Computed values

| Compound | Case | Method | Remark | Result |
|---|---|---|---|---|
| dissociation step *CCH<sub>2</sub>CHCH(O)CHC → *CHCH(O)CHC + *CH<sub>2</sub>C on the (0001) facet of Ru | - | harmonic transition-state theory on rev-vdW-DF2 | this method missed its lab check on barriers | base-10 logarithm of the forward reaction rate constant in s⁻¹ at 200 °C 6.2; base-10 logarithm of the forward reaction rate constant in s⁻¹ at 300 °C 7.4; base-10 logarithm of the forward reaction rate constant in s⁻¹ at 400 °C 8.3; log₁₀(k_−1/s⁻¹), reverse step, per site with θ = 1 for each reacting adsorbate, T = 300 °C 6.3 |
| H-transfer step from adsorbed CH<sub>2</sub>CNCH to the Ir(111) surface, CH<sub>2</sub>CNCH* → CHCNCH* + H* | - | harmonic transition-state theory on optB88-vdW//rev-vdW-DF2 | the same calculation in rev-vdW-DF2 missed its lab check on barriers | base-10 logarithm of the forward reaction rate constant in s⁻¹ at 200 °C 8.6; base-10 logarithm of the forward reaction rate constant in s⁻¹ at 300 °C 9.4; base-10 logarithm of the forward reaction rate constant in s⁻¹ at 400 °C 9.9; log₁₀(k_−1/s⁻¹), reverse step, per site with θ = 1 for each reacting adsorbate, T = 300 °C 7.0 |
| the reaction CH3Br* → CH3* + Br* on Mo(111) | - | harmonic transition-state theory on RPBE//rev-vdW-DF2 | - | base-10 logarithm of the forward reaction rate constant in s⁻¹ at 200 °C 10.5; base-10 logarithm of the forward reaction rate constant in s⁻¹ at 300 °C 10.8; base-10 logarithm of the forward reaction rate constant in s⁻¹ at 400 °C 11.1; log₁₀(k_−1/s⁻¹), reverse step, per site with θ = 1 for each reacting adsorbate, T = 300 °C -8.5; log10 of the reaction probability per gas-surface collision at 300 °C -3.7 |
| the reaction SiHI* → SiH* + I* on Si-terminated CoSi2(111) | - | harmonic transition-state theory on optB88-vdW//rev-vdW-DF2 | the same calculation in rev-vdW-DF2 missed its lab check on barriers | base-10 logarithm of the forward reaction rate constant in s⁻¹ at 200 °C 8.5; base-10 logarithm of the forward reaction rate constant in s⁻¹ at 300 °C 9.3; base-10 logarithm of the forward reaction rate constant in s⁻¹ at 400 °C 9.8; log₁₀(k_−1/s⁻¹), reverse step, per site with θ = 1 for each reacting adsorbate, T = 300 °C 7.9 |
| Rh(211): RhO(acac)* -> RhO* + acac* | acac: acetylacetonate | harmonic transition-state theory on optB88-vdW//rev-vdW-DF2 | the same calculation in rev-vdW-DF2 missed its lab check on barriers | base-10 logarithm of the forward reaction rate constant in s⁻¹ at 200 °C 8.6; base-10 logarithm of the forward reaction rate constant in s⁻¹ at 300 °C 9.2; base-10 logarithm of the forward reaction rate constant in s⁻¹ at 400 °C 9.6; log₁₀(k_−1/s⁻¹), reverse step, per site with θ = 1 for each reacting adsorbate, T = 300 °C 8.2 |
| the reaction CH3OH* → CH2OH* + H* on Si-terminated tetragonal MoSi2(112) | - | harmonic transition-state theory on optB88-vdW//rev-vdW-DF2 | the same calculation in rev-vdW-DF2 missed its lab check on barriers | base-10 logarithm of the forward reaction rate constant in s⁻¹ at 200 °C -4.4; base-10 logarithm of the forward reaction rate constant in s⁻¹ at 300 °C -1.4; base-10 logarithm of the forward reaction rate constant in s⁻¹ at 400 °C 0.7; log₁₀(k_−1/s⁻¹), reverse step, per site with θ = 1 for each reacting adsorbate, T = 300 °C -5.6; log10 of the reaction probability per gas-surface collision at 300 °C -12.0 |
| reaction ScCp3* → ScCp2* + (Cp)* on Al/Sc-terminated Al3Sc(111) | - | harmonic transition-state theory on optB88-vdW//rev-vdW-DF2 | the same calculation in rev-vdW-DF2 missed its lab check on barriers; no saddle, as the path falls straight to the products | base-10 logarithm of the forward reaction rate constant in s⁻¹ at 200 °C 11.7; base-10 logarithm of the forward reaction rate constant in s⁻¹ at 300 °C 11.8; base-10 logarithm of the forward reaction rate constant in s⁻¹ at 400 °C 11.9; log₁₀(k_−1/s⁻¹), reverse step, per site with θ = 1 for each reacting adsorbate, T = 300 °C 4.6; log10 of the reaction probability per gas-surface collision at 300 °C 0.0 |
| the reaction WF2* + H* → WF* + HF* on W(110) | - | harmonic transition-state theory on RPBE//rev-vdW-DF2 | only an estimate, as no saddle converged | lg(k<sub>f</sub>/s⁻¹) at 200 °C, site-normalised, unit coverages -4.1; lg(k<sub>f</sub>/s⁻¹) at 300 °C, site-normalised, unit coverages -0.9; lg(k<sub>f</sub>/s⁻¹) at 400 °C, site-normalised, unit coverages 1.3; log₁₀(k_−1/s⁻¹), reverse step, per site with θ = 1 for each reacting adsorbate, T = 300 °C 10.7 |